First-principles data

Within r²SCAN, ZnSe (F-43m) with Li on 6.25% of the Zn sites (1.4×10²¹ cm⁻³) (periodic array of neutral dopants, at the undoped r2SCAN lattice, no spin-orbit coupling) (remark: not checked against measurements) is found to have a VBM shift upon doping, with host-core alignment of 0.072 eV, an unfolded spectral weight of the valence band maximum of 98 %, a Li-projected weight of the valence-band edge of 0.6 %, a doping-induced conduction band edge shift (aligned at the host cores) of 0.217 eV, a retained spectral weight at the conduction band minimum (CBM) of 95 % and a Li contribution to the conduction band minimum of 0.6 %.